PtGe2 (space group Fm-3m) was studied in DFT-HSE06 (remark: doubtful: it includes the strain energy of another functional's geometry), where its ΔHf equals -0.37 eV per atom. CoCu3 (space group I4/mmm) was studied in MACE-MPA-0 (machine-learned potential), where its ΔHf equals 0.17 eV per atom. Zr8Rh2CuAg (space group Pmmm) (1 + 1 superlattice) was studied in PET-OMAD-S (machine-learned potential), where its ΔHf equals -0.33 eV per atom. Rb2HfF4Br2 (space group C2/m) was studied in WC (remark: doubtful: it includes the strain energy of another functional's geometry), where its ΔHf equals -3.03 eV per atom. L12 TiPt3 was studied in RPA@r2SCAN, where its ΔHf equals -0.88 eV per atom. Within PET-OMat-S (machine-learned potential), MoPd3 (space group I4/mmm) is found to have a ΔHf of -0.06 eV per atom. Mn4FeCoGe2 (space group P-4m2) (1 + 1 superlattice) was studied in DFT-PBEsol (remark: doubtful), where its ΔHf equals -0.19 eV per atom. KFeO3 (space group Pm-3m) was studied in OFR2 (remark: doubtful: it includes the strain energy of another functional's geometry), where its ΔHf equals -1.25 eV per atom. CoAlGe (space group P4/nmm) was studied in PET-OMat-S (machine-learned potential), where its ΔHf equals -0.34 eV per atom. TaPtSe4 (space group P-3m1) (1 + 1 superlattice) was studied in BEEF-vdW (remark: doubtful: it relaxed to a cell whose proportions differ from the given one's by over 8%), where its ΔHf equals -0.52 eV per atom. Rh6IrPt (space group P4/mmm) (1 + 1 superlattice) was studied in DFT-PBEsol, where its ΔHf equals -0.02 eV per atom. KInSb (space group C2/m) was studied in DFT-PBEsol, where its ΔHf equals -0.35 eV per atom. Within DFT-PBEsol, Zr6GeBi2 (space group P-6) is found to have a ΔHf of -0.49 eV per atom. Within mBEEF, TaVCo2Ni2Si6 (space group Pm) (1 + 1 superlattice) (remark: doubtful: it includes the strain energy of another functional's geometry) is found to have a ΔHf of -0.38 eV per atom. Within DFT (LDA), ScTiCuAl3 (space group P-6m2) (2 + 2 superlattice) (remark: doubtful: it includes the strain energy of another functional's geometry) is found to have a ΔHf of -0.38 eV per atom. Within DFT-PBEsol, RbKAuP (space group Ama2) is found to have a ΔHf of -0.45 eV per atom. Within MACE-MPA-0 (machine-learned potential), SnPbSb2O4ICl (space group Cm) (2 + 2 superlattice) is found to have a ΔHf of -1.33 eV per atom. ScNi4Zn (space group F-43m) was studied in WC (remark: doubtful: it includes the strain energy of another functional's geometry), where its ΔHf equals -0.43 eV per atom. Within MS-PBEl, HfZrTeSe (space group Pm) (2 + 2 superlattice) (remark: doubtful: it includes the strain energy of another functional's geometry) is found to have a ΔHf of -0.95 eV per atom. Within PET-OMat-S (machine-learned potential), WIr4 (space group I4/m) is found to have a ΔHf of -0.19 eV per atom. ZnCdC2N4 (space group R-3m) (1 + 1 superlattice) was studied in PET-MAD-S 1.6 (machine-learned potential), where its ΔHf equals -0.10 eV per atom. Within DFT-r2SCAN, MoCrNi (space group Imma) is found to have a ΔHf of 0.17 eV per atom. Within AM05, CaMg2InO (space group P4/mmm) (remark: doubtful: it includes the strain energy of another functional's geometry) is found to have a ΔHf of -1.14 eV per atom. Within SOGGA, tetragonal germanium phosphide is found to have a ΔHf of -0.04 eV per atom. Experiment gives GeP (C2/m) a formation enthalpy of -21 kJ/mol, or -0.109 eV/atom (298.15 K). LiBa2CuO4 (space group P4/mmm) was studied in BEEF-vdW (remark: doubtful: it includes the strain energy of another functional's geometry), where its ΔHf equals -1.91 eV per atom. ZrScAl (space group P3m1) (4 + 4 superlattice) was studied in DFT-r2SCAN, where its ΔHf equals -0.38 eV per atom. Within r2SCAN+rVV10, TiNi2Pt2 (space group P2/m) (1 + 1 superlattice) (remark: doubtful: it includes the strain energy of another functional's geometry) is found to have a ΔHf of -0.24 eV per atom. Within DFT-r2SCAN, HfZrNi2Cu2Al2 (space group P-3m1) (2 + 2 superlattice) is found to have a ΔHf of -0.52 eV per atom. Within DFT-r2SCAN, CaPbCu4O6 (space group Pmm2) (1 + 1 superlattice) is found to have a ΔHf of -1.16 eV per atom. Within DFT (LDA), Ga3P2As (space group I-4m2) (remark: doubtful: it includes the strain energy of another functional's geometry) is found to have a ΔHf of -0.35 eV per atom. Within MS-B86bl, Ni4Au (space group Immm) (remark: doubtful: it includes the strain energy of another functional's geometry) is found to have a ΔHf of 0.07 eV per atom. Within optB88-vdW, TiMnCoGa (space group F-43m) (remark: doubtful: it includes the strain energy of another functional's geometry) is found to have a ΔHf of -0.37 eV per atom.